Simulation summary

[rev-vdW-DF2] CHCHCHCCCO on Ru(10-11): nearest surface Ru distance from adsorbate C = 2.06 angstrom, nearest surface Ru distance from adsorbate O = 2.29 angstrom, intra-adsorbate C–H bond length = 1.14 angstrom, longest intra-adsorbate C-C bond length = 1.46 angstrom, intra-adsorbate C–O bond length = 1.26 angstrom